Calculated properties

Compound; System; Theory; Remark; Result
oxygen-vacancy–chlorine complex near the interface of amorphous-Al2O3-capped monolayer MoS2; 1.5 Å from interface 1 on the amorphous Al2O3 side; r2SCAN+rVV10; "one site in one model; includes a wider rearrangement of the stack; a lower structure may be missing; not checked against measurements"; "passivation energy relative to molecular Cl2, E_F at mid-gap of single-layer MoS2, negative when exothermic -1.96 eV; passivation reaction energy (negative if exothermic) from HCl, releasing 1/2 H2 (Fermi level at mid-gap of monolayer MoS2) -1.00 eV"
dangling bond on a Ge atom back-bonded to three Ge atoms, with Cl added, near the interface between Al2O3 and Ge(001); 0.3 Å below the upper Al2O3/Ge(001) interface (interface 1), in the Ge; r²SCAN; "one site in one model; includes a wider rearrangement of the stack; the site was built around H, so may be tight; a lower structure may be missing; the passivant also bonds to other atoms; not checked against measurements"; "energy of passivation with Cl2 molecules as the source or sink of atoms (E_F midway between the Ge VBM and CBM, negative if exothermic) -0.18 eV; HCl passivation energy E_pass with 1/2 H2 evolved (E_F = E_v + E_g/2 of Ge, exothermic if negative) 0.79 eV"
oxygen-vacancy–chlorine complex near the interface of amorphous-HfO2-capped monolayer WS2; 1.1 Å from interface 1 on the amorphous HfO2 side; r2SCAN+rVV10; "one site in one model; the defect moves or rebonds away from this site; a lower structure may be missing; not checked against measurements"; "passivation energy relative to molecular Cl2, E_F at mid-gap of single-layer WS2, negative when exothermic -1.46 eV; passivation reaction energy (negative if exothermic) from HCl, releasing 1/2 H2 (Fermi level at mid-gap of monolayer WS2) -0.50 eV"